Simulation summary

Compound & Symmetry & Case & Theory & Distance between the Ru-Ru neighbours that the load stretches most (at 0% mean linear strain) [Å] & Distance between the Ru-Ru neighbours that the load stretches most (at 0.8% mean linear strain) [Å] & Distance between the Ru-Ru neighbours that the load stretches most (at 2% mean linear strain) [Å] & Distance between the Ru-Ru neighbours that the load stretches most (at 4% mean linear strain) [Å] & Distance between the Ru-Ru neighbours that the load stretches most (at 6% mean linear strain) [Å] & Distance between the Ru-Ru neighbours that the load stretches most (at 8% mean linear strain) [Å] \\
\hline
ruthenium metal & No. 194 & under negative hydrostatic pressure & r²SCAN & 2.704 & 2.727 & 2.761 & 2.819 & 2.877 & 2.936 \\